DFT results

We ran r²SCAN on hexagonal Al₃PdRh₂Hf₃ (space group P6̄2m, hexagonal) (-3% biaxial strain in the (0001) plane) and found that its perpendicular strain ε_⊥ along the (0001) normal is 4.538 %.
We ran HISS on monoclinic SnReTeS₂Se (space group Cm, monoclinic) (+3% biaxial strain in the (010) plane, other dimensions held) and found that its calculated bandgap is 0.0 eV.